DFT results

formula  case  functional  remark  ΔE$_{TS}$ (vs. separated reactants) [eV]  activation barrier from the adsorbed state [eV]  change in transition-state energy on inhibition, inhibited minus uninhibited, most favourable site on each surface [eV]  adsorbed-product state energy with respect to the isolated reactants [eV]  energy of the separated products relative to the separated reactants [eV]
OH-terminated amorphous SiO$_2$ (4.1 OH nm⁻²)  reaction O-H* + HfCl4 → O-HfCl3* + HCl at a full inhibitor layer of CF3COOH (bound by CF3COOH + OH* → C2O2F3* + H2O; 3.4 per nm²), less one molecule per cell,, 1.45 nm² cell  rev-vdW-DF2//r²SCAN+rVV10  not checked against measurements; one patch of a glass that a learned potential made; the slab has a lower form  -0.13  0.49  0.33  -0.24  -0.25